Calculated properties

At the PBE0-D3(BJ) level, gaseous [Li(NEt2)]2 shows a shortest Li-N bond in the coordination sphere of the central atom of 1.917 Å, a longest Li–N coordination distance at the Li center of 1.943 Å, an IAO partial charge of the central Li atom of 0.80 e, a QTAIM atomic charge q(Li) at the central atom of 0.89 e and a d(M···M), M = central atom of 2.247 Å.